Q: What does HSE06 on r2SCAN geometries give for ZnSe:Br (F-43m, N_Br = 6.9×10²⁰ cm⁻³, 3.12% of Se sites) (periodic array of neutral dopants, at the undoped r2SCAN lattice, no spin-orbit coupling) (remark: not checked against measurements)?
A: The shift of the valence band edge on doping (aligned at the host's cores) is -0.071 eV, the spectral weight kept by the valence band edge is 97 %, the share of the valence band edge on Br is 0.8 %, the shift of the conduction band edge on doping (aligned at the host's cores) is -0.132 eV, the spectral weight kept by the conduction band edge is 99 % and the share of the conduction band edge on Br is 1.2 %.

Task: estimate the RPBE result for HfC (hafnium carbide) (space group Fm-3m) (in tension along [111], other stresses relaxed) (remark: past the first instability in r2SCAN).
Answer: true tensile stress (at 32.5% tensile strain) 76.4 GPa, true tensile stress (at 35% tensile strain) 76.7 GPa, true tensile stress (at 37.5% tensile strain) 76.4 GPa and true tensile stress (at 40% tensile strain) 74.9 GPa

Q: What does rev-vdW-DF2 give for the band of the symmetric N-H stretch of NH2 bonded to Si (one mode per cell) at the reacting site after the step NH3(g) → NH2* + H* (at two bonded surface atoms (bare Si and bare Si)) on otherwise H-terminated Si(110) (1.3 nm² cell) (remark: not checked against measurements; the product may have lower forms)?
A: The infrared intensity (per cell, field normal to the surface) is 1.0 km/mol.

Q: What does r2SCAN+rVV10 give for polar orthorhombic ZrO2 (space group 29) with cation-site Ga at 12.5% and compensating O vacancies on 3.12% of the O sublattice ((111) film at 0% biaxial strain, one quasi-random Zr28Ga4O62 cell) (remark: not checked against measurements; the polar phase is strongly distorted)?
A: The calculated band gap (counting any defect levels) is 4.3 eV.

Task: estimate the harmonic transition-state theory on rev-vdW-DF2 result for the reaction CHCHNH* → CHCHN* + H* on Ni/Si-terminated NiSi(010) (axes b < a < c) (remark: this method missed its lab check on barriers).
Answer: log10 of the forward rate constant in s⁻¹ (200 °C) 2.3, log10 of the forward rate constant in s⁻¹ (300 °C) 4.1, log10 of the forward rate constant in s⁻¹ (400 °C) 5.4 and log10 of the backward rate constant in s⁻¹ (300 °C, per site at unit coverages) 5.2

Task: estimate the r2SCAN+rVV10 result for one H2 molecule in amorphous ZnSnO3 (at one cell's lowest site, centred 2.29 Å from the nearest atom of the undisturbed glass, closest contact H to O 2.16 Å) (remark: not checked against measurements; a learned potential made the glass; for the intact gas, which may also react with the glass; a lower site may be missing).
Answer: solution energy (from the free gas, negative if bound) 0.36 eV and zero-point correction to the solution energy 0.15 eV

Q: What does r2SCAN on r2SCAN+rVV10 geometries give for a surface Hf atom (bonded to 6 O, and to C of the adsorbate; 1.2 Å below the adsorbate-free surface's top heavy atom) beside intact adsorbed CO on clean (001) face of HfO2 in the monoclinic phase (coverage 0.95 per nm²) (remark: the surface is metastable, as it has a lower form; a bond of the surface opens)?
A: The Bader charge of Hf (ground state) is 2.55 e and the Bader charge of Hf (with the core hole, counting its charge) is 2.66 e.

Q: What does DFT-r2SCAN give for a silicon-on-zirconium substitution adjacent to a tantalum-on-zirconium substitution in baddeleyite (zirconia) (in its lowest form at each charge) (remark: not checked against measurements)?
A: The lowest principal value of the elastic dipole (positive if it expands the crystal) (charge -1, Fermi level at the valence band top) is -8.0 eV, the middle principal value of the elastic dipole (positive if it expands the crystal) (charge -1, Fermi level at the valence band top) is 4.3 eV and the highest principal value of the elastic dipole (positive if it expands the crystal) (charge -1, Fermi level at the valence band top) is 7.9 eV.